Formula; Case; Theory; Result
cubic V₃Si; -; DFT-LDA; near-Fermi-level density of states (DOS, window half-width ≈ 0.4 eV) 1.286 states/eV per atom
gamma-Y₂Si₂O₇; (010) surface, 5.4 Å film; DFT-LDA; valence band maximum below the vacuum level 6.4 eV